{"formula": "titanium nickel silicide Ti3Ni2Si4", "sg": "C2/m, #12", "case": "substitutional Co impurity at the Ni site, on 1 of 8 sublattice sites", "xc": "optPBE-vdW", "remark": "doubtful: it includes the strain energy of another functional's geometry", "substitution energy [eV]": 0.07}
{"formula": "Sr3CaFe4O12", "sg": "P4/mmm", "case": "Zn substituting for Fe, 1 in 8", "xc": "r2SCAN", "remark": "doubtful", "substitution energy [eV]": 1.41}